We ran rev-vdW-DF2 on few-layer MoS₂ (N = 6) with AbA BcB AbA CaC BcB CaC stacking (sites lettered from the bottom, anions in capitals) (remark: not checked against measurements) and found that its Δz between the facing atomic planes of layers 1 and 2 (bottom layer = 1) is 3.016 Å, its Δz between the facing atomic planes of layers 2 and 3 (bottom layer = 1) is 3.015 Å, its Δz between the facing atomic planes of layers 3 and 4 (bottom layer = 1) is 3.015 Å, its Δz between the facing atomic planes of layers 4 and 5 (bottom layer = 1) is 3.016 Å and its Δz between the facing atomic planes of layers 5 and 6 (bottom layer = 1) is 3.017 Å.
When a 6-layer stack of BN in Ab Ca Ab Bc Ca Ab stacking (sites lettered from the bottom, anions in capitals) is calculated with DFT (LDA) (remark: not checked against measurements), the Δz between the facing atomic planes of layers 1 and 2 (bottom layer = 1) is 3.224 Å, the Δz between the facing atomic planes of layers 2 and 3 (bottom layer = 1) is 3.229 Å, the Δz between the facing atomic planes of layers 3 and 4 (bottom layer = 1) is 3.233 Å, the Δz between the facing atomic planes of layers 4 and 5 (bottom layer = 1) is 3.233 Å and the Δz between the facing atomic planes of layers 5 and 6 (bottom layer = 1) is 3.228 Å.